Relaxed structures from a DFT study of Hg on Zn's site at the threading edge (a-type) dislocation in ZnO (P63mc)

They can include metastable forms and reference structures, such as a clean host or a free molecule. Learned potentials proposed many of the starting structures, and made any amorphous part.

The defect in the dipole's cell (HgO340Zn339, charge -1), relaxed in r2SCAN:
680
Lattice="27.3351 0 0 1.646 28.0585 -0.0001 0 0 10.4225" pbc="T T T"
Zn 6.296 9.133 0.007
Zn 7.694 12.091 0.002
Zn 6.136 14.882 0.001
Zn 9.258 14.917 0.003
Zn 4.562 17.676 0.001
Zn 10.826 17.727 0.004
Zn 7.689 17.755 0.005
Zn 18.659 20.234 0
Zn 27.133 20.282 0.001
Zn 6.061 20.539 0.002
Zn 12.458 20.507 0.001
Zn 9.266 20.559 0.003
Zn 22.916 25.495 0.005
O 9.191 9.282 1.933
O 10.798 12.022 1.949
O 21.363 14.152 1.937
O 24.421 14.173 1.936
O 18.345 14.354 1.95
O 27.427 14.417 1.948
O 22.889 16.957 1.911
O 19.911 17.162 1.932
O 25.864 17.209 1.932
O 21.495 19.986 1.871
O 24.27 20 1.859
O 20.93 22.869 1.919
O 24.898 22.885 1.913
O 19.591 0.188 1.986
O 22.961 0.178 1.985
O 16.183 0.321 1.982
O 26.387 0.293 1.981
O 2.503 0.467 1.982
O 12.756 0.511 1.984
O 5.944 0.642 1.988
O 9.341 0.659 1.989
O 21.283 2.895 1.979
O 24.655 2.919 1.98
O 0.737 3.035 1.98
O 17.917 2.952 1.98
O 14.516 3.096 1.98
O 4.191 3.231 1.985
O 11.079 3.311 1.987
O 7.645 3.453 2
O 22.96 5.635 1.974
O 19.635 5.66 1.973
O 26.303 5.688 1.974
O 2.355 5.829 1.975
O 16.3 5.755 1.973
O 12.918 5.928 1.974
O 5.807 6.107 1.988
O 9.452 6.239 1.994
O 18.158 8.536 1.965
O 21.328 8.452 1.964
O 24.514 8.465 1.964
O 27.67 8.583 1.963
O 15.041 8.699 1.963
O 3.401 8.8 1.959
O 12.023 8.917 1.952
O 6.265 9.18 1.95
O 19.804 11.347 1.956
O 22.9 11.29 1.954
O 25.988 11.383 1.955
O 16.754 11.528 1.96
O 1.678 11.61 1.956
O 13.749 11.746 1.958
O 4.631 11.92 1.953
O 7.691 12.108 1.956
O 15.346 14.582 1.959
O 3.074 14.699 1.956
O 12.349 14.805 1.96
O 6.131 14.891 1.962
O 9.26 14.924 1.963
O 16.932 17.418 1.955
O 1.508 17.494 1.954
O 13.914 17.608 1.963
O 4.564 17.678 1.965
O 10.826 17.729 1.967
O 7.689 17.755 1.968
O 18.618 20.248 1.959
O 27.17 20.29 1.959
O 2.907 20.444 1.962
O 15.577 20.397 1.961
O 6.07 20.533 1.968
O 12.449 20.504 1.968
O 9.266 20.553 1.97
O 17.62 23.02 1.975
O 28.229 23.045 1.973
O 4.268 23.202 1.974
O 14.27 23.183 1.974
O 7.613 23.278 1.976
O 10.941 23.271 1.976
O 22.915 25.472 2.005
O 19.486 25.615 1.987
O 26.359 25.616 1.986
O 2.469 25.785 1.979
O 16.066 25.792 1.98
O 5.896 25.942 1.981
O 12.664 25.947 1.982
O 9.285 25.998 1.983
Zn 22.894 18.788 2.517
Hg 22.911 21.852 2.514
Zn 19.588 2.07 2.599
Zn 22.972 2.06 2.599
Zn 16.182 2.201 2.598
Zn 26.39 2.172 2.599
Zn 2.506 2.349 2.599
Zn 12.751 2.397 2.599
Zn 5.964 2.535 2.601
Zn 9.334 2.552 2.602
Zn 17.946 4.825 2.598
Zn 21.291 4.767 2.6
Zn 24.641 4.792 2.599
Zn 0.69 4.907 2.599
Zn 14.572 4.969 2.596
Zn 4.13 5.101 2.602
Zn 11.134 5.185 2.603
Zn 7.644 5.354 2.607
Zn 19.719 7.523 2.602
Zn 22.924 7.5 2.602
Zn 26.126 7.547 2.602
Zn 16.548 7.608 2.601
Zn 1.942 7.659 2.602
Zn 13.449 7.739 2.599
Zn 4.983 7.838 2.603
Zn 10.46 7.929 2.598
Zn 21.335 10.308 2.6
Zn 24.473 10.321 2.6
Zn 18.22 10.391 2.601
Zn 27.578 10.437 2.6
Zn 15.172 10.553 2.599
Zn 3.27 10.651 2.595
Zn 12.167 10.763 2.592
Zn 6.218 11.013 2.612
Zn 9.225 11.101 2.607
Zn 22.9 13.138 2.588
Zn 19.791 13.195 2.592
Zn 26.003 13.231 2.59
Zn 16.765 13.383 2.595
Zn 1.683 13.464 2.592
Zn 13.765 13.6 2.595
Zn 4.666 13.763 2.604
Zn 7.706 13.942 2.614
Zn 10.768 13.859 2.607
Zn 21.337 15.989 2.571
Zn 24.458 16.011 2.571
Zn 18.336 16.204 2.587
Zn 27.451 16.268 2.586
Zn 15.355 16.439 2.596
Zn 3.098 16.549 2.601
Zn 6.149 16.738 2.61
Zn 12.332 16.653 2.605
Zn 9.251 16.771 2.611
Zn 19.998 19.005 2.578
Zn 25.786 19.055 2.575
Zn 1.42 19.348 2.596
Zn 17.047 19.273 2.594
Zn 4.511 19.535 2.602
Zn 13.984 19.464 2.6
Zn 7.672 19.613 2.606
Zn 10.846 19.586 2.605
Zn 19.266 22.022 2.574
Zn 26.571 22.075 2.574
Zn 15.912 22.239 2.583
Zn 2.611 22.29 2.585
Zn 5.955 22.396 2.595
Zn 9.275 22.418 2.598
Zn 12.588 22.365 2.594
Zn 21.156 24.698 2.595
Zn 24.679 24.711 2.592
Zn 17.734 24.887 2.59
Zn 28.12 24.912 2.589
Zn 4.217 25.075 2.594
Zn 10.964 25.143 2.599
Zn 14.33 25.055 2.594
Zn 7.603 25.15 2.599
Zn 22.919 27.375 2.596
Zn 19.5 27.492 2.6
Zn 26.348 27.492 2.599
Zn 2.463 27.664 2.596
Zn 16.072 27.674 2.596
Zn 5.907 27.825 2.598
Zn 12.662 27.83 2.599
Zn 9.292 27.879 2.602
Zn 7.762 8.335 2.769
O 22.902 13.13 4.55
O 21.337 15.976 4.526
O 24.464 15.999 4.526
O 22.898 18.774 4.469
O 20.031 19.011 4.538
O 25.756 19.066 4.538
O 19.588 2.084 4.588
O 22.974 2.076 4.588
O 16.186 2.211 4.588
O 26.387 2.187 4.587
O 2.503 2.37 4.589
O 12.752 2.412 4.59
O 5.957 2.538 4.596
O 9.336 2.553 4.596
O 17.948 4.838 4.58
O 21.292 4.78 4.58
O 24.64 4.808 4.58
O 0.686 4.924 4.581
O 14.576 4.981 4.581
O 4.128 5.118 4.588
O 11.127 5.201 4.591
O 7.631 5.316 4.606
O 19.721 7.526 4.57
O 22.925 7.506 4.57
O 16.555 7.609 4.567
O 26.125 7.553 4.568
O 1.943 7.664 4.564
O 13.461 7.736 4.561
O 4.987 7.841 4.561
O 10.486 7.924 4.551
O 7.789 8.042 4.614
O 21.335 10.305 4.564
O 24.477 10.319 4.563
O 18.218 10.386 4.565
O 27.585 10.431 4.564
O 15.169 10.545 4.566
O 3.281 10.648 4.562
O 12.165 10.764 4.558
O 6.243 10.96 4.563
O 9.212 11.062 4.553
O 19.785 13.187 4.554
O 26.014 13.222 4.553
O 16.757 13.373 4.562
O 1.696 13.456 4.56
O 13.755 13.591 4.565
O 4.684 13.74 4.565
O 10.756 13.842 4.564
O 7.709 13.919 4.567
O 18.34 16.198 4.552
O 27.451 16.264 4.552
O 15.354 16.429 4.567
O 3.103 16.537 4.567
O 12.326 16.642 4.571
O 6.153 16.725 4.573
O 9.248 16.76 4.574
O 1.4 19.341 4.567
O 17.072 19.266 4.567
O 4.502 19.527 4.575
O 13.993 19.455 4.574
O 7.669 19.607 4.578
O 10.847 19.58 4.578
O 19.333 22.031 4.599
O 26.508 22.085 4.596
O 15.928 22.24 4.584
O 2.595 22.294 4.583
O 5.95 22.4 4.583
O 9.275 22.421 4.583
O 12.592 22.366 4.583
O 21.193 24.649 4.604
O 24.646 24.67 4.6
O 17.744 24.892 4.588
O 28.111 24.921 4.586
O 4.213 25.088 4.585
O 14.334 25.064 4.586
O 7.602 25.162 4.586
O 10.964 25.153 4.587
O 22.92 27.387 4.593
O 19.509 27.484 4.595
O 26.339 27.489 4.594
O 2.459 27.683 4.588
O 16.075 27.686 4.589
O 5.904 27.839 4.589
O 12.664 27.84 4.59
O 9.292 27.89 4.591
O 22.922 21.71 4.909
Zn 9.39 6.295 5.147
Zn 22.893 16.965 5.145
Zn 19.591 0.2 5.207
Zn 22.961 0.193 5.207
Zn 16.19 0.326 5.203
Zn 26.379 0.303 5.203
Zn 2.5 0.487 5.203
Zn 12.759 0.527 5.202
Zn 5.942 0.651 5.204
Zn 9.344 0.667 5.204
Zn 21.282 2.907 5.204
Zn 24.655 2.934 5.202
Zn 17.916 2.964 5.201
Zn 0.735 3.051 5.199
Zn 14.515 3.108 5.197
Zn 4.192 3.247 5.198
Zn 11.075 3.331 5.195
Zn 7.647 3.435 5.2
Zn 22.959 5.64 5.199
Zn 19.632 5.663 5.197
Zn 26.306 5.693 5.194
Zn 2.367 5.834 5.182
Zn 16.292 5.756 5.189
Zn 12.896 5.93 5.171
Zn 5.837 6.122 5.163
Zn 21.328 8.448 5.202
Zn 18.16 8.529 5.201
Zn 24.513 8.461 5.202
Zn 27.669 8.575 5.201
Zn 15.049 8.686 5.2
Zn 3.399 8.793 5.2
Zn 12.043 8.912 5.196
Zn 6.296 9.133 5.218
Zn 9.2 9.249 5.203
Zn 19.802 11.341 5.202
Zn 22.901 11.284 5.202
Zn 25.993 11.376 5.202
Zn 16.752 11.519 5.202
Zn 1.683 11.602 5.2
Zn 13.751 11.736 5.201
Zn 4.646 11.897 5.204
Zn 10.793 12.005 5.203
Zn 7.694 12.091 5.214
Zn 21.362 14.148 5.193
Zn 24.426 14.169 5.193
Zn 18.342 14.35 5.195
Zn 27.433 14.415 5.194
Zn 15.34 14.573 5.201
Zn 3.086 14.687 5.203
Zn 12.343 14.794 5.208
Zn 6.136 14.882 5.213
Zn 9.258 14.917 5.214
Zn 19.925 17.167 5.179
Zn 25.853 17.218 5.178
Zn 16.939 17.413 5.202
Zn 1.506 17.49 5.204
Zn 13.916 17.601 5.211
Zn 4.563 17.675 5.214
Zn 10.826 17.727 5.216
Zn 7.689 17.754 5.217
Zn 24.209 20.004 5.243
Zn 18.657 20.242 5.198
Zn 27.136 20.289 5.196
Zn 2.888 20.446 5.212
Zn 15.599 20.394 5.21
Zn 6.061 20.538 5.214
Zn 12.459 20.506 5.214
Zn 9.266 20.558 5.215
Zn 17.667 23.02 5.207
Zn 28.183 23.05 5.207
Zn 4.25 23.215 5.207
Zn 14.289 23.191 5.206
Zn 7.608 23.291 5.209
Zn 10.947 23.282 5.209
Zn 22.916 25.491 5.201
Zn 19.512 25.592 5.205
Zn 26.332 25.597 5.203
Zn 2.458 25.799 5.204
Zn 16.077 25.801 5.204
Zn 5.892 25.957 5.205
Zn 9.286 26.011 5.207
Zn 12.67 25.959 5.205
Zn 21.566 19.96 5.253
Zn 21.12 22.786 5.279
Zn 24.715 22.81 5.279
O 9.191 9.282 7.144
O 21.364 14.151 7.149
O 24.42 14.173 7.148
O 22.89 16.95 7.094
O 19.925 17.172 7.139
O 25.85 17.22 7.139
O 19.59 0.189 7.197
O 22.963 0.179 7.197
O 16.191 0.309 7.195
O 26.38 0.281 7.194
O 2.5 0.463 7.194
O 12.76 0.506 7.195
O 5.943 0.64 7.2
O 9.342 0.657 7.2
O 21.283 2.894 7.191
O 24.656 2.919 7.191
O 0.735 3.031 7.191
O 17.917 2.951 7.191
O 14.518 3.092 7.192
O 4.189 3.228 7.197
O 11.081 3.308 7.199
O 7.645 3.452 7.212
O 22.96 5.635 7.185
O 19.634 5.659 7.185
O 26.303 5.687 7.185
O 2.354 5.827 7.187
O 16.299 5.755 7.185
O 12.919 5.926 7.186
O 5.807 6.107 7.199
O 9.452 6.238 7.205
O 18.158 8.537 7.176
O 21.328 8.451 7.176
O 24.514 8.465 7.175
O 27.67 8.584 7.174
O 15.042 8.7 7.175
O 3.401 8.801 7.171
O 12.023 8.917 7.164
O 6.265 9.181 7.161
O 19.805 11.347 7.167
O 22.9 11.289 7.165
O 25.988 11.383 7.166
O 16.755 11.531 7.171
O 1.677 11.613 7.168
O 13.749 11.747 7.169
O 4.63 11.921 7.164
O 10.798 12.023 7.16
O 7.691 12.109 7.167
O 18.348 14.36 7.161
O 27.423 14.424 7.16
O 15.347 14.585 7.17
O 3.072 14.702 7.168
O 12.35 14.806 7.171
O 6.13 14.892 7.174
O 9.26 14.925 7.175
O 16.941 17.424 7.169
O 1.5 17.501 7.169
O 13.918 17.61 7.175
O 4.56 17.68 7.176
O 10.828 17.73 7.179
O 7.688 17.755 7.18
O 21.545 20.052 7.17
O 24.222 20.068 7.17
O 18.643 20.25 7.155
O 27.145 20.291 7.153
O 2.893 20.443 7.175
O 15.592 20.396 7.174
O 6.064 20.532 7.18
O 12.455 20.503 7.18
O 9.266 20.552 7.182
O 17.664 23.008 7.19
O 28.188 23.033 7.188
O 4.254 23.198 7.187
O 14.285 23.178 7.187
O 7.609 23.276 7.188
O 10.945 23.269 7.188
O 22.916 25.496 7.195
O 19.514 25.583 7.197
O 26.332 25.585 7.194
O 2.458 25.775 7.192
O 16.078 25.783 7.193
O 5.893 25.938 7.193
O 12.669 25.944 7.193
O 9.285 25.996 7.194
O 21.129 22.786 7.258
O 24.708 22.804 7.254
Zn 22.893 18.752 7.74
Zn 22.912 21.659 7.7
Zn 19.586 2.069 7.81
Zn 22.974 2.06 7.811
Zn 16.185 2.192 7.809
Zn 26.387 2.163 7.809
Zn 2.504 2.346 7.81
Zn 12.753 2.394 7.809
Zn 5.963 2.533 7.812
Zn 9.335 2.551 7.813
Zn 17.945 4.824 7.81
Zn 21.291 4.766 7.811
Zn 24.642 4.792 7.811
Zn 0.689 4.904 7.81
Zn 14.573 4.966 7.807
Zn 4.129 5.099 7.813
Zn 11.134 5.184 7.814
Zn 7.644 5.353 7.818
Zn 19.718 7.522 7.813
Zn 22.924 7.5 7.813
Zn 26.127 7.547 7.813
Zn 16.548 7.608 7.813
Zn 1.942 7.658 7.813
Zn 13.449 7.738 7.81
Zn 4.983 7.838 7.814
Zn 10.459 7.928 7.809
Zn 21.335 10.307 7.811
Zn 24.474 10.321 7.811
Zn 18.22 10.392 7.812
Zn 27.578 10.437 7.811
Zn 15.173 10.555 7.81
Zn 3.269 10.652 7.806
Zn 12.168 10.764 7.803
Zn 6.217 11.014 7.824
Zn 9.225 11.102 7.818
Zn 22.9 13.136 7.8
Zn 19.791 13.196 7.803
Zn 26.003 13.232 7.801
Zn 16.768 13.387 7.805
Zn 1.68 13.468 7.803
Zn 13.767 13.602 7.806
Zn 4.664 13.765 7.815
Zn 7.705 13.943 7.825
Zn 10.769 13.86 7.818
Zn 21.343 15.988 7.783
Zn 24.453 16.011 7.782
Zn 18.348 16.212 7.798
Zn 27.439 16.276 7.797
Zn 15.362 16.443 7.807
Zn 3.09 16.554 7.812
Zn 6.146 16.74 7.821
Zn 12.335 16.655 7.816
Zn 9.251 16.773 7.822
Zn 20.019 19.014 7.78
Zn 25.767 19.063 7.783
Zn 17.071 19.282 7.807
Zn 1.396 19.358 7.808
Zn 4.501 19.538 7.813
Zn 13.994 19.467 7.81
Zn 7.669 19.614 7.816
Zn 10.849 19.588 7.815
Zn 19.34 22.015 7.768
Zn 26.501 22.067 7.768
Zn 15.938 22.239 7.791
Zn 2.586 22.291 7.793
Zn 5.947 22.396 7.805
Zn 9.276 22.419 7.808
Zn 12.596 22.365 7.804
Zn 21.2 24.672 7.806
Zn 24.639 24.687 7.804
Zn 17.749 24.878 7.803
Zn 28.106 24.902 7.802
Zn 4.212 25.071 7.805
Zn 7.602 25.149 7.81
Zn 10.966 25.141 7.81
Zn 14.336 25.052 7.806
Zn 22.919 27.381 7.812
Zn 19.509 27.47 7.807
Zn 26.339 27.469 7.807
Zn 2.459 27.657 7.807
Zn 16.076 27.667 7.807
Zn 5.906 27.822 7.809
Zn 12.664 27.827 7.81
Zn 9.292 27.877 7.813
Zn 7.762 8.337 7.981
O 21.337 15.971 9.738
O 24.463 15.994 9.738
O 22.896 18.731 9.678
O 20.007 18.995 9.733
O 25.774 19.055 9.738
O 19.587 2.085 9.799
O 22.975 2.078 9.799
O 16.185 2.212 9.798
O 26.387 2.188 9.797
O 2.503 2.37 9.799
O 12.751 2.412 9.801
O 5.957 2.538 9.807
O 9.336 2.553 9.807
O 17.948 4.838 9.791
O 21.292 4.78 9.791
O 24.64 4.809 9.792
O 0.686 4.925 9.792
O 14.576 4.981 9.792
O 4.128 5.118 9.799
O 11.127 5.201 9.802
O 7.631 5.316 9.817
O 19.721 7.526 9.781
O 22.925 7.506 9.781
O 16.555 7.608 9.778
O 26.126 7.553 9.779
O 1.943 7.664 9.775
O 13.46 7.736 9.772
O 4.987 7.841 9.772
O 10.485 7.924 9.762
O 7.789 8.042 9.826
O 21.334 10.304 9.775
O 24.478 10.318 9.774
O 18.217 10.385 9.776
O 27.586 10.431 9.775
O 15.168 10.544 9.777
O 3.281 10.648 9.773
O 12.164 10.764 9.769
O 6.243 10.96 9.774
O 9.212 11.062 9.764
O 22.902 13.127 9.761
O 19.783 13.184 9.764
O 26.016 13.219 9.763
O 16.756 13.372 9.773
O 1.697 13.456 9.771
O 13.755 13.591 9.776
O 4.684 13.74 9.776
O 10.756 13.842 9.775
O 7.709 13.919 9.778
O 18.34 16.195 9.762
O 27.448 16.263 9.762
O 15.353 16.428 9.778
O 3.103 16.536 9.778
O 12.326 16.642 9.782
O 6.153 16.725 9.784
O 9.248 16.76 9.785
O 1.4 19.342 9.779
O 17.069 19.267 9.779
O 4.503 19.527 9.785
O 13.991 19.455 9.785
O 7.669 19.607 9.788
O 10.847 19.58 9.788
O 22.927 21.699 9.809
O 19.31 22.015 9.783
O 26.534 22.07 9.78
O 15.925 22.24 9.79
O 2.598 22.295 9.789
O 5.951 22.4 9.792
O 9.275 22.422 9.794
O 12.591 22.367 9.792
O 21.197 24.674 9.81
O 24.643 24.697 9.808
O 17.746 24.892 9.8
O 28.11 24.922 9.798
O 4.213 25.089 9.796
O 14.334 25.065 9.796
O 7.602 25.163 9.797
O 10.964 25.153 9.797
O 22.92 27.391 9.811
O 19.507 27.486 9.802
O 26.341 27.491 9.8
O 2.46 27.683 9.798
O 16.075 27.686 9.799
O 5.904 27.84 9.8
O 12.664 27.841 9.801
O 9.292 27.89 9.802
Zn 19.587 0.201 10.417
Zn 22.964 0.194 10.416
Zn 16.19 0.326 10.412
Zn 26.379 0.303 10.412
Zn 2.5 0.487 10.413
Zn 12.759 0.526 10.413
Zn 5.942 0.651 10.415
Zn 9.344 0.667 10.415
Zn 21.282 2.907 10.414
Zn 24.656 2.934 10.413
Zn 17.915 2.964 10.412
Zn 0.736 3.051 10.41
Zn 14.515 3.108 10.408
Zn 4.192 3.247 10.409
Zn 11.075 3.331 10.406
Zn 7.647 3.435 10.411
Zn 22.959 5.64 10.409
Zn 19.632 5.662 10.408
Zn 26.306 5.693 10.405
Zn 2.367 5.833 10.392
Zn 16.292 5.756 10.4
Zn 12.896 5.93 10.382
Zn 5.837 6.122 10.374
Zn 9.389 6.296 10.358
Zn 21.328 8.447 10.413
Zn 18.16 8.528 10.412
Zn 24.513 8.461 10.413
Zn 27.67 8.574 10.412
Zn 15.049 8.686 10.41
Zn 3.399 8.793 10.411
Zn 12.043 8.912 10.407
Zn 9.2 9.249 10.415
Zn 19.802 11.338 10.414
Zn 22.902 11.282 10.414
Zn 25.994 11.374 10.414
Zn 16.752 11.518 10.412
Zn 1.683 11.602 10.411
Zn 13.75 11.736 10.412
Zn 4.646 11.898 10.414
Zn 10.793 12.006 10.414
Zn 21.361 14.142 10.404
Zn 24.428 14.164 10.403
Zn 18.341 14.348 10.406
Zn 27.433 14.415 10.404
Zn 15.34 14.573 10.412
Zn 3.086 14.687 10.413
Zn 12.342 14.794 10.419
Zn 22.893 16.943 10.39
Zn 19.925 17.162 10.395
Zn 25.85 17.217 10.395
Zn 16.94 17.412 10.409
Zn 1.504 17.489 10.411
Zn 13.916 17.601 10.421
Zn 21.563 19.95 10.389
Zn 24.2 20.015 10.364
Zn 2.889 20.448 10.42
Zn 15.597 20.396 10.419
Zn 21.105 22.776 10.369
Zn 24.73 22.801 10.364
Zn 17.666 23.016 10.412
Zn 28.185 23.047 10.412
Zn 4.251 23.215 10.415
Zn 14.288 23.191 10.415
Zn 7.608 23.291 10.419
Zn 10.947 23.282 10.419
Zn 19.514 25.594 10.418
Zn 26.332 25.6 10.417
Zn 2.457 25.799 10.414
Zn 16.078 25.801 10.414
Zn 5.892 25.958 10.416
Zn 9.286 26.012 10.417
Zn 12.67 25.96 10.416
